DFT results

| formula | space group | case | method | remark | result |
|---|---|---|---|---|---|
| LaPdHg(10-10) surface | P-62m | slab thickness = 20.0 Å | DFT-r2SCAN | - | E_vac − EF 3.12 eV |
| Si5C2Sn3 | Cm | neutral Si vacancy (next to 3 C), supercell of 30 atoms | DFT-r2SCAN | - | D(E) averaged from about 0.4 eV below to about 0.4 eV above EF 0.226 states/eV per atom |
| IrIn2BiO8(010) surface | Cmmm | slab thickness = 6.9 Å | MACE-MPA-0 (machine-learned potential) | not the ground state | specific surface energy 0.32 J/m^2 |
| SrCuSF | P4/nmm | Se substituting for F, 1 in 8 | DFT-HSE06 | doubtful | net spin magnetization integrated over the cell 0.997 Bohr magnetons; max. atomic spin moment ms 0.101 Bohr magnetons |
| K2HgSeTe | P21/m | Sb at the Se position, 1 out of 6 | AK13 | - | net spin magnetization integrated over the cell 1 Bohr magnetons; max. atomic spin moment ms 0.359 Bohr magnetons |
| Ge5Si3 | Pm | Mn substituting for Si (site 2 of 3), 1 in 24 | HSEsol | doubtful | net spin magnetization integrated over the cell 3 Bohr magnetons |
| Ta2WMo | P4/mmm | - | DFT-PBEsol | - | formation energy -0.15 eV/atom |
| Mn2CoAl | F-43m | - | MS0 | doubtful: the run may have ended in a false, metastable or unconverged electronic or spin state | max. atomic spin moment ms 3.554 Bohr magnetons |
| RuRh3(100) surface | I4/mmm | slab thickness = 9.4 Å | DFT-HSE06 | - | computed band gap 0.00 eV |
| Sc2Hf3ZrZn6 | I4mm | - | DFT-PBEsol | - | D(E) averaged from about 0.4 eV below to about 0.4 eV above EF 0.700 states/eV per atom; energy of mixing ΔE_mix (reference states: ScZr2Zn3 and ScHf2Zn3, both in space group P4/mmm) -0.307 meV per atom |
| ScTiNi | P-62m | Nb at the Sc position, 1 out of 9 | DFT-PBEsol | - | D(E) averaged from about 0.4 eV below to about 0.4 eV above EF 0.983 states/eV per atom |
| VCr2AlB4 | Pmmm | - | HISS | - | D(E) averaged from about 0.4 eV below to about 0.4 eV above EF 0.212 states/eV per atom |
| Sr2H3B5O11 | C2 | neutral native B interstitial, pure-element reservoirs, 42-atom supercell | MS0 | doubtful: it includes the strain energy of another functional's geometry | formation energy 1.83 eV |
| Hf4Pt2NiPdGe4 | Cm | - | BLYP | - | computed band gap 0.85 eV |
| IrCo2Ni2Al5 | P4mm | - | r²SCAN+rVV10 | - | D(E) averaged from about 0.2 eV below to about 0.2 eV above EF 0.301 states/eV per atom; degree of spin polarisation around EF 22.74 %; max. atomic spin moment ms 0.830 Bohr magnetons |
| Rh6BSn4 | P63/mmc | P at the B position, 1 out of 4 | DFT-r2SCAN | - | energy of substitution 0.33 eV |
| InGa4P4As | Cm | (010) surface, 7.9 Å film | DFT (LDA) | doubtful: it includes the strain energy of another functional's geometry | specific surface energy 0.86 J/m^2 |
| Al2PSb | R3m | - | ωB97X | - | computed maximum gap around the Fermi energy 5.694 eV; computed highest occupied to lowest unoccupied eigenvalue gap 5.694 eV |
| LaNiGe2(001) surface | Pnma | slab thickness = 15.7 Å | DFT-PBEsol | - | E_vac − EF 3.83 eV |
| Pt3S4Te2(110) surface | C2/m | slab thickness = 11.3 Å | mBEEF | - | D(E) averaged from about 0.2 eV below to about 0.2 eV above EF 0.344 states/eV per atom |
| PtPd5GeSi2 | Amm2 | - | v2-sregTM | - | computed band gap 0.00 eV |
| Fe2Pt3(010) surface | Fdd2 | slab thickness = 9.7 Å | DFT-PBEsol | - | computed band gap 0.00 eV |
| CsSmS2(11-20) surface | R-3m | slab thickness = 4.2 Å | DFT-PBEsol | - | degree of spin polarisation around EF 100 %; max. atomic spin moment ms 5.196 Bohr magnetons |
| KAgF5(100) surface | C2/m | slab thickness = 4.2 Å | r²SCAN+D3(BJ) | - | D(E) averaged from about 0.2 eV below to about 0.2 eV above EF 0.068 states/eV per atom |
| Na2AgAuTe2 | P-6m2 | - | DFT-PBEsol | without LO-TO splitting | highest optical phonon frequency at Γ 168 1/cm |
| double perovskite La2ZnTiO6(010) surface | - | slab thickness = 11.2 Å | r²SCAN+rVV10 | - | ionisation energy 6.05 eV |
| Sr3NiAg | P-1 | neutral B interstitial, supercell of 30 atoms | r²SCAN+rVV10 | - | D(E) averaged from about 0.4 eV below to about 0.4 eV above EF 0.752 states/eV per atom |
| InGa4PAs4(010) surface | Imm2 | slab thickness = 4.0 Å | DFT-r2SCAN | - | electron affinity (EA) 3.68 eV |
| TiRh2Sn | I4/mmm | (100) surface, 6.1 Å film | DFT-HSE06 | - | computed band gap 0.00 eV |
| Sc3ZrSb2 | P-4m2 | neutral Sb-on-Sc antisite (5-fold site), 24-atom cell, from the pure elements | DFT-r2SCAN | - | formation energy 2.58 eV |
| Mg3Rh3Bi | R-3m | Ge substituting for Bi, 1 in 4 | DFT-HSE06 | - | energy of substitution -1.08 eV |
| Nb5Mo4Fe | P4/mmm | - | DFT-HSE06 | - | D(E) averaged from about 0.2 eV below to about 0.2 eV above EF 0.559 states/eV per atom; degree of spin polarisation around EF 2.27 %; max. atomic spin moment ms 2.648 Bohr magnetons |